Calculated properties

At the DFT-PBEsol level, the band of the O-H stretch of OH bonded to Si (2 modes per cell) at the reacting site before the step O-H* + MoO2Cl2 → O-MoO2Cl* + HCl on Si(100)-(2×1) with coadsorbed OH and H (one pair per dimer, all OH along one edge of the dimer row) (1.2 nm² cell) (remark: not checked against measurements) shows an IR intensity per cell from the dynamic dipole normal to the surface of 35 km/mol.
According to DFT-PBEsol, the band of the symmetric N-H stretch of NH2 bonded to Si (4 modes per cell) at the reacting site after the step N-H* + HfCl4 → N-HfCl3* + HCl on α-cristobalite SiO₂(101) surface with 4.9 NH₂/nm² (1.6 nm² cell) (remark: not checked against measurements; one of several forms of this termination; the product may have lower forms) has an IR intensity per cell from the dynamic dipole normal to the surface of 18 km/mol.
At the DFT-PBEsol level, the band of the bend of NH bonded to three Al (the 3rd highest in wavenumber of 4 such; one mode per cell) at the reacting site after the step N-H* + SiMe3(NMe2) → N-SiMe3* + HNMe2 on AlN(101̄0) passivated with one NH₂ group on every outermost Al and one H atom on every outermost N (0.9 nm² cell) (remark: not checked against measurements; the product may have lower forms; rough, from few k-points) shows an in-plane infrared intensity Ix + Iy per cell of 130 km/mol.
According to DFT-PBEsol, the band of the bend of OH bonded to Hf (mixed with the bend of OH bonded to two Al; one mode per cell) at the reacting site after the step O-HfCl3* + H2O → O-HfCl2(OH)* + HCl (earlier: HfCl4 binds at O-H and loses Cl as HCl) on α-Al₂O₃(0001) (hydroxylated, bridging OH: 15.3 nm⁻²) (1.4 nm² cell) (remark: not checked against measurements; the product may have lower forms; less sure, as it couples to atoms that were held; rough, from few k-points) has an in-plane infrared intensity Ix + Iy per cell of 3.4 km/mol.